Simulation summary

Mo1 O6 Zr1 (space group Pmm2, #25), (100) biaxial strain, ε = -1% by DFT-PBEsol → density of states within about 0.2 eV of the Fermi energy 0.959 states/eV per atom, energy difference ΔE with respect to the unstrained lattice 2.885 meV/atom, average of the two in-plane principal stresses (tension taken as positive) -2.670 GPa
ordered Ga0.75Al0.25P0.75Sb0.25 (space group Pmm2, #25) by GFN1-xTB (tight binding) → lowest q = 0 optical phonon frequency ν_opt (minus sign if imaginary) 40.31 cm^-1
ordered W0.75Mo0.25S2 (space group Pmm2, #25), (010) biaxial strain, ε = +1.6% by PBE+D3(BJ) → longest center-to-vertex distance in the W coordination polyhedron 2.418 Å, out-of-plane strain ε⊥ for the (010) orientation -0.515 %
S6 Ti1 Zr2 (space group P-3m1, #164) by MACE-MPA-0 (machine-learned potential) → ΔEf -1.2 eV per atom